Computed values

Crystal; Symmetry; System; Theory; Remark; top zone-centre optical mode [1/cm]
RbNaZnS2; C2/c; constrained to the CsNaZnS2 lattice; DFT-PBEsol; without LO-TO splitting; 317
Y2ScPt6Pd3; C2/m; -0.75% biaxial strain in the (010) plane; DFT-PBEsol; without LO-TO splitting; 234